Simulation summary

The reaction Si-H* + MoCl5 → Si-MoCl4* + HCl at a full inhibitor layer of butylphosphonic acid (bound by BuPO3H2 + H* → PC4H10O3* + H2; 5.1 per nm²), less one molecule per cell, on H-passivated Si(100)-2×1 with each dimer atom bonded to one H (1.18 nm² slab cell, gas phase at 10 Pa) was studied in transition-state theory on rev-vdW-DF2//r²SCAN+rVV10 (remark: not checked against measurements; a higher saddle may lie on the way; an unconfirmed saddle; the separated products may be too high; with estimated vibrations), where its log10(r_net / s⁻¹) per site at 250 °C, competing reactions neglected equals -23.6, its log10(r_net / s⁻¹) per site at 400 °C, competing reactions neglected equals -18.2 and its log10(r_net / s⁻¹) per site at 550 °C, competing reactions neglected equals -14.8.
Within transition-state theory on ωB97M-V//r²SCAN+rVV10, the reaction CHO2* + H* → HCOOH at a full inhibitor layer of HCOOH (bound by HCOOH + NH2* → CHO2* + NH3; 4.3 per nm²) on amorphous Si3N4 with 4.3 NH2 and 4.3 NH per 100 Å² of surface (1.16 nm² periodic slab model) (remark: r2SCAN+rVV10 missed its lab check on layers' densities and losses; its edge-sharing tetrahedra may be unusually reactive; no saddle was found; one patch of a glass that a learned potential made; the loss may only thin the layer; the slab has a lower form; with estimated vibrations) is found to have a log10(r_net / s⁻¹) per site at 150 °C, competing reactions neglected of -41.4, a log10(r_net / s⁻¹) per site at 250 °C, competing reactions neglected of -30.3, a log10(r_net / s⁻¹) per site at 350 °C, competing reactions neglected of -22.8 and a log10(r_net / s⁻¹) per site at 450 °C, competing reactions neglected of -17.4.
The reaction MoO2Cl2 → MoO2Cl* + Cl* at a full inhibitor layer of (dimethylamino)trimethylsilane (bound by SiMe3(NMe2) + H* → SiC3H9* + C2H7N; 3.4 per nm²), less one molecule per cell, on amorphous InGaZnO4 with 6.9×10¹⁴ OH/cm² (1.16 nm² slab cell, gas phase at 10 Pa) was studied in transition-state theory on r²SCAN+rVV10 (remark: not checked against measurements; one patch of a glass that a learned potential made; the product can fall back, so it assumes a further step that takes 1 s; the slab has a lower form; with estimated vibrations), where its log10(r_net / s⁻¹) per site at 250 °C, competing reactions neglected equals 4.0, its log10(r_net / s⁻¹) per site at 400 °C, competing reactions neglected equals 0.6 and its log10(r_net / s⁻¹) per site at 550 °C, competing reactions neglected equals -1.9.
The reaction GeH4 → GeH3* + H* (with the H going to the surface's O, opening one of the surface's Si-O bonds) on methylated amorphous SiO2 (a model of SiOCH), with 2.8 Si-CH3 and 1.4 OH per nm² (1.45 nm² cell, gas at 10 Pa) was studied in transition-state theory on rev-vdW-DF2//r²SCAN+rVV10 (remark: this method missed its lab check on sticking probabilities; a lower path may exist; one patch of a glass that a learned potential made; the slab may have a lower form; with estimated vibrations), where its log10(r_net / s⁻¹) per site at 150 °C, competing reactions neglected equals -27.6, its log10(r_net / s⁻¹) per site at 250 °C, competing reactions neglected equals -22.0, its log10(r_net / s⁻¹) per site at 350 °C, competing reactions neglected equals -18.2 and its log10(r_net / s⁻¹) per site at 450 °C, competing reactions neglected equals -15.5.
Within transition-state theory on HSE06-D3(BJ)//r²SCAN+rVV10, the reaction C6H11O* + H* → C6H12O at a full inhibitor layer of 3-hexyne (bound by hexyne + H* → C6H11*; 2.7 per nm²) on amorphous MoO3 with 4.1 × 10¹⁴ OH/cm² (model of Mo native oxide) (1.46 nm² periodic slab model) (remark: r2SCAN+rVV10 missed its lab check on layers' densities and losses; one patch of a glass that a learned potential made; the loss may only thin the layer; the reference surface relaxed to a lower form) is found to have a log10(r_net / s⁻¹) per site at 150 °C, competing reactions neglected of -10.0, a log10(r_net / s⁻¹) per site at 250 °C, competing reactions neglected of -4.4, a log10(r_net / s⁻¹) per site at 350 °C, competing reactions neglected of -0.7 and a log10(r_net / s⁻¹) per site at 450 °C, competing reactions neglected of 2.0.
The reaction Mo(CO)6 → Mo(CO)6* (between the inhibitors) at a full inhibitor layer of butyl(dimethylamino)dimethylsilane (bound by SiMe2(nBu)(NMe2) → SiC8H20N* + ½ H2; 2.0 per nm²) on bare W(110) surface (1.48 nm² slab cell, gas phase at 10 Pa) was studied in transition-state theory on rev-vdW-DF2//r²SCAN+rVV10 (remark: not checked against measurements; from a constrained structure, not a true saddle; the inhibitors move aside, over an unknown barrier; the top may be a constrained point on the way into the layer; with estimated vibrations), where its log10(r_net / s⁻¹) per site at 150 °C, competing reactions neglected equals -19.1, its log10(r_net / s⁻¹) per site at 250 °C, competing reactions neglected equals -15.8 and its log10(r_net / s⁻¹) per site at 350 °C, competing reactions neglected equals -13.6.
Within transition-state theory on ωB97M-V//r²SCAN+rVV10, the reaction O-H* + Ru(EtCp)2 → O-Ru(EtCp)* + EtCpH (Ru(EtCp)2 = bis(ethylcyclopentadienyl)ruthenium) at a full inhibitor layer of (dimethylamino)trimethylsilane (bound by SiMe3(NMe2) + H* → SiC3H9* + C2H7N; 2.7 per nm²) on amorphous Al2O3 with 7.2×10¹⁴ OH/cm² (1.11 nm² slab cell, gas phase at 10 Pa) (remark: not checked against measurements; a higher saddle may lie on the way; from a constrained structure, not a true saddle; one patch of a glass that a learned potential made; the slab has a lower form; with estimated vibrations) is found to have a log10(r_net / s⁻¹) per site at 150 °C, competing reactions neglected of -35.1, a log10(r_net / s⁻¹) per site at 250 °C, competing reactions neglected of -28.9 and a log10(r_net / s⁻¹) per site at 350 °C, competing reactions neglected of -24.6.
The reaction [C4H9O3P]H* + HfCl4 → [C4H9O3P]HfCl3* + HCl at a full inhibitor layer of butylphosphonic acid (bound by BuPO3H2 + OH* → PC4H10O3* + H2O; 5.6 per nm²), less one molecule per cell, on Cu2O(100) with 5.6 bridging OH per nm² (a model of copper's native oxide) (1.43 nm² cell, gas at 10 Pa) was studied in transition-state theory on rev-vdW-DF2//r²SCAN+rVV10 (remark: not checked against measurements; a chelated product may be lower; from a constrained structure, not a true saddle; the reference layer relaxed to a lower form; with estimated vibrations), where its log10(r_net / s⁻¹) per site at 150 °C, competing reactions neglected equals -14.8, its log10(r_net / s⁻¹) per site at 250 °C, competing reactions neglected equals -12.0 and its log10(r_net / s⁻¹) per site at 350 °C, competing reactions neglected equals -10.1.
The reaction Mo(NtBu)2(NMe2)2 → Mo(NtBu)(NMe2)2* + NtBu* (Mo(NtBu)2(NMe2)2 = bis(tert-butylimido)bis(dimethylamido)molybdenum) at a full inhibitor layer of trimethoxy(propyl)silane (bound by Si(nPr)(OMe)3 → SiC5H13O2* + CH2O* + ½ H2; 2.0 per nm²) on bare Mo(110) surface (1.54 nm² slab cell, gas phase at 10 Pa) was studied in transition-state theory on r²SCAN+rVV10 (remark: not checked against measurements; from a constrained structure, not a true saddle; its electronic state is in doubt; the final products' energy is unknown; with estimated vibrations), where its log10(r_net / s⁻¹) per site at 150 °C, competing reactions neglected equals -77.7, its log10(r_net / s⁻¹) per site at 250 °C, competing reactions neglected equals -64.1 and its log10(r_net / s⁻¹) per site at 350 °C, competing reactions neglected equals -54.8.
The reaction [C2F3O2]* + HfCl4 → Cl* + [C2F3O2]HfCl3* at a full inhibitor layer of CF3COOH (bound by CF3COOH + OH* → C2O2F3* + H2O; 4.2 per nm²), less one molecule per cell, on amorphous HfO2 with 6.7×10¹⁴ OH/cm² (1.19 nm² slab cell, gas phase at 10 Pa) was studied in transition-state theory on HSE06-D3(BJ)//r²SCAN+rVV10 (remark: not checked against measurements; an unconfirmed saddle; one patch of a glass that a learned potential made; the product can fall back, so it assumes a further step that takes 1 s; with estimated vibrations), where its log10(r_net / s⁻¹) per site at 150 °C, competing reactions neglected equals -8.3, its log10(r_net / s⁻¹) per site at 250 °C, competing reactions neglected equals -9.5 and its log10(r_net / s⁻¹) per site at 350 °C, competing reactions neglected equals -10.2.
Within transition-state theory on HSE06-D3(BJ)//r²SCAN+rVV10, the reaction O-H* + GeCl4 → O-GeCl3* + HCl on amorphous Si2N2O with 1.7 NH2, 3.4 OH and 3.4 NH per nm² (1.18 nm² cell, gas at 10 Pa) (remark: r2SCAN+rVV10 missed its lab check on sticking probabilities; includes a surface proton's move; its edge-sharing tetrahedra may be unusually reactive; one patch of a glass that a learned potential made; the adsorbed by-product has given its proton to another atom; the slab has a lower form; with estimated vibrations) is found to have a log10(r_net / s⁻¹) per site at 150 °C, competing reactions neglected of -1.5, a log10(r_net / s⁻¹) per site at 250 °C, competing reactions neglected of -1.4, a log10(r_net / s⁻¹) per site at 350 °C, competing reactions neglected of -1.3 and a log10(r_net / s⁻¹) per site at 450 °C, competing reactions neglected of -1.3.
The reaction MoO2Cl* + H2 → MoHO2* + HCl on AlN(0001), with NH2 on three in four of the top Al atoms and NH3 on the rest, carrying the product of N-H* + MoO2Cl2 → N-MoO2Cl* + HCl (1.00 nm² cell, gas at 10 Pa) was studied in transition-state theory on HSE06-D3(BJ)//r²SCAN+rVV10 (remark: not checked against measurements; the adsorbed by-product has given its proton to another atom; the polar slab has an unscreened field; the precursor's own reaction is doubtful; the reference surface relaxed to a lower form), where its log10(r_net / s⁻¹) per site at 150 °C, competing reactions neglected equals -15.2, its log10(r_net / s⁻¹) per site at 250 °C, competing reactions neglected equals -11.9, its log10(r_net / s⁻¹) per site at 350 °C, competing reactions neglected equals -9.7 and its log10(r_net / s⁻¹) per site at 450 °C, competing reactions neglected equals -8.1.
The reaction RuCp2 → C10H9Ru* + H* (by C-H scission, with the H going to the surface's N; RuCp2 = bis(cyclopentadienyl)ruthenium) at a full inhibitor layer of aniline (bound by aniline → C6H6N* + ½ H2; 4.5 per nm²), less one molecule per cell, on clean TiN (100) facet (1.78 nm² slab cell, gas phase at 10 Pa) was studied in transition-state theory on optB88-vdW//r²SCAN+rVV10 (remark: not checked against measurements; the product can fall back, so it assumes a further step that takes 1 s; with estimated vibrations), where its log10(r_net / s⁻¹) per site at 150 °C, competing reactions neglected equals -27.2, its log10(r_net / s⁻¹) per site at 250 °C, competing reactions neglected equals -22.0 and its log10(r_net / s⁻¹) per site at 350 °C, competing reactions neglected equals -19.4.
Within transition-state theory on r²SCAN+rVV10, the reaction HfCp(NMe2)3 → Hf(C5H5)(NMe2)2* + NMe2* (HfCp(NMe2)3 = (cyclopentadienyl)tris(dimethylamido)hafnium) at a full inhibitor layer of pyrrole (bound by pyrrole → C4H4N* + ½ H2; 4.0 per nm²), less one molecule per cell, on bare Cu(111) surface (1.48 nm² slab cell, gas phase at 10 Pa) (remark: not checked against measurements; a surface atom is drawn up, over an unknown barrier; from a constrained structure, not a true saddle; the inhibitors move aside, over an unknown barrier; the product can fall back, so it assumes a further step that takes 1 s; with estimated vibrations) is found to have a log10(r_net / s⁻¹) per site at 150 °C, competing reactions neglected of -16.8, a log10(r_net / s⁻¹) per site at 250 °C, competing reactions neglected of -16.9 and a log10(r_net / s⁻¹) per site at 350 °C, competing reactions neglected of -16.9.
The reaction Ru(PhEt)(Et-chd) → Ru(PhEt)* + Et-chd* (Ru(PhEt)(Et-chd) = (1-ethyl-1,4-cyclohexadiene)(ethylbenzene)ruthenium) at a full inhibitor layer of bis(dimethylamino)dimethylsilane (bound by SiMe2(NMe2)2 → SiC6H17N2* + ½ H2; 1.9 per nm²) on bare Ru(0001) (1.57 nm² cell, gas at 10 Pa) was studied in transition-state theory on r²SCAN+rVV10 (remark: not checked against measurements; a by-product's leaving isn't counted; a higher saddle may lie on the way; a spectator ligand has slipped on or left its metal; from a constrained structure, not a true saddle; the inhibitors move aside, over an unknown barrier; with estimated vibrations), where its log10(r_net / s⁻¹) per site at 150 °C, competing reactions neglected equals -31.5, its log10(r_net / s⁻¹) per site at 250 °C, competing reactions neglected equals -25.6 and its log10(r_net / s⁻¹) per site at 350 °C, competing reactions neglected equals -21.5.
The reaction O-H* + Ru(EtCp)2 → O-Ru(EtCp)* + EtCpH (Ru(EtCp)2 = bis(ethylcyclopentadienyl)ruthenium) at a full inhibitor layer of bis(dimethylamino)dimethylsilane (bound by SiMe2(NMe2)2 + H* → SiC4H12N* + C2H7N; 2.3 per nm²), less one molecule per cell, on hydroxylated m-ZrO2(-111) surface (4.5 bridging OH/nm²) (1.33 nm² slab cell, gas phase at 10 Pa) was studied in transition-state theory on ωB97M-V//r²SCAN+rVV10 (remark: not checked against measurements; with estimated vibrations), where its log10(r_net / s⁻¹) per site at 150 °C, competing reactions neglected equals -23.7, its log10(r_net / s⁻¹) per site at 250 °C, competing reactions neglected equals -19.0 and its log10(r_net / s⁻¹) per site at 350 °C, competing reactions neglected equals -16.2.